Simulation summary

Q: What does r2SCAN+rVV10 give for bare NiAl(110) following oxygen adsorption, 8.7 × 10¹⁴ cm⁻² O added (0.92 nm² cell) (remark: a rebuilt layer, which a real surface needn't reach; from a provisional projection)?
A: The pre-modification ⟨ICOHP(Al–Ni)⟩ over unbroken backbonds of outward-displaced surface Al coordinated by 2 added O is -1.43 eV and the mean post-modification ICOHP of the unbroken back bonds to nickel for a lifted surface aluminum atom bonded to 2 of the added oxygen atoms is -1.87 eV.